Simulation summary

amorphous indium zinc oxide with an atomic In:Zn ratio of 5:1, In atom (bonded to 5 O; to 6 O without the defect; 3.43 Å from the defect) at an O vacancy (charge +2; the missing O was bonded to 4 In; nearest metals In at 2.3 Å, In at 2.7 Å, In at 2.7 Å, In at 2.8 Å and In at 3.4 Å) by r²SCAN (remark: not checked against measurements; a learned potential made the glass; without the cell's charged background, about 0.2 eV higher per unit of positive charge; with the core hole its sign may differ) → initial-state In 1s core-level binding energy shift relative to the In average in the defect-free film 0.28 eV, change in the atom's initial-state In 1s binding energy on introducing the defect 0.12 eV
amorphous In2O3, In atom (bonded to 5 O; to 6 O without the defect; 2.55 Å from the defect) at an O vacancy (charge 0; the missing O was bonded to 3 In; nearest metals In at 1.8 Å, In at 2.0 Å, In at 2.6 Å, In at 3.5 Å and In at 3.8 Å) by r²SCAN (remark: not checked against measurements; a learned potential made the glass; the structure isn't a minimum in HSE06; with the core hole its sign may differ) → initial-state In 1s core-level binding energy shift relative to the In average in the defect-free film 0.25 eV, change in the atom's initial-state In 1s binding energy on introducing the defect 0.65 eV
amorphous 4:1:1 indium-gallium-zinc oxide, In atom (bonded to 6 O; to 5 O without the defect; 2.67 Å from the defect) at interstitial H (charge +1; as a hydroxyl; nearest metals Ga at 2.7 Å, In at 2.7 Å, In at 2.8 Å, In at 2.9 Å and In at 3.0 Å) by r²SCAN (remark: not checked against measurements; a learned potential made the glass; includes a lasting rearrangement of the glass; without the cell's charged background, about 0.2 eV higher per unit of positive charge; with the core hole its sign may differ) → initial-state In 1s core-level binding energy shift relative to the In average in the defect-free film 0.40 eV, change in the atom's initial-state In 1s binding energy on introducing the defect -0.05 eV
amorphous indium zinc oxide with an atomic In:Zn ratio of 1:2, In atom (bonded to 5 O; 2.42 Å from the defect) at an O vacancy with one H 3.9 Å away (charge -1; as H on metal; the missing O was bonded to 1 In and 3 Zn; the metals nearest to the vacant site are In at 1.7 Å, Zn at 1.8 Å, In at 2.4 Å, In at 2.5 Å and Zn at 3.2 Å) by r²SCAN (remark: not checked against measurements; a learned potential made the glass; it may ionize in a larger cell; metals trap two of the electrons, and in HSE06 such forms are almost never as stable as charge +1; includes a lasting rearrangement of the glass; without the cell's charged background, about 0.2 eV higher per unit of positive charge; with the core hole its sign may differ) → initial-state In 1s core-level binding energy shift relative to the In average in the defect-free film 0.10 eV, change in the atom's initial-state In 1s binding energy on introducing the defect 0.16 eV